Calculated properties

## reactant complex of the gas-phase ligand exchange Hf(N(CH3)2)4 + Al(CH3)2Cl → Hf(N(CH3)2)3Cl + Al(N(CH3)2)(CH3)2, singlet
ωB97X-D3(BJ) results
Hf–N distance (bond broken in the reaction): 2.25 angstrom
Mayer bond index of the Hf-N bond that the reaction cleaves: 0.58
Al–Cl distance (bond broken in the reaction): 2.16 angstrom
Mayer bond index of the Al-Cl bond that the reaction cleaves: 1.00
Hf-Cl bond distance (bond that forms during the reaction): 3.82 angstrom
MBO of the Hf–Cl bond that forms in the reaction: 0.07

## gaseous Hf(NHtBu)(OMe)3⁻, doublet, anion of: (tert-butylamido)trimethoxohafnium
ωB97X-D3(BJ) results
remark: the ion is at best metastable
distance between the hafnium and nitrogen atoms: 2.083 angstrom
minimum Hf–O distance between central atom and ligand: 1.977 angstrom
maximum Hf–O distance (central atom to ligand): 1.996 angstrom
N-Hf-O bond angle (min.): 93 °
maximum N–Hf–O valence angle: 114 °
smallest ∠(O–Hf–O): 94 °

## gas-phase protolysis Hf(N(CH3)2)4 + (CH3)2NNH2 → Hf(CH3N(CH3)NH)(N(CH3)2)3 + HN(CH3)2
ωB97X-D3(BJ) results
bond length r(Hf–N) (reactant 1, reacting bond): 2.05 angstrom
MBO of the reacting Hf–N bond in reactant 1: 1.04
Hf Hirshfeld charge (first reactant): 0.70 e
reacting H-N bond distance in reactant 2: 1.01 angstrom
Mayer bond index for the H-N bond that reacts in the second reactant: 0.99

## gas-phase exchange reaction Hf(N(CH₃)₂)4 + SiH₂I₂ → Hf(N(CH₃)₂)3I + SiH₂IN(CH₃)₂
ωB97X-D3(BJ) results
bond length r(Hf–N) (reactant 1, reacting bond): 2.05 angstrom
MBO of the reacting Hf–N bond in reactant 1: 1.04
Hf Hirshfeld charge (first reactant): 0.70 e
reacting Si-I bond distance in reactant 2: 2.41 angstrom
Mayer bond index for the Si-I bond that reacts in the second reactant: 1.18
Hirshfeld charge on Si in the second reactant: 0.24 e